{"compound": "amorphous HfO2 with 6.7 OH/nm² after adsorption of 1.7 HF/nm²", "system": "surface area of 1.20 nm² per cell", "method": "r²SCAN+rVV10", "remark": "a rebuilt layer, which a real surface needn't reach; from a provisional projection; one patch of a glass that a learned potential made", "mean F-Hf ICOHP (added F bonded to 1 Hf) [eV]": -5.85, "mean F-Hf bond order ICOBI (added F bonded to 1 Hf)": 0.65}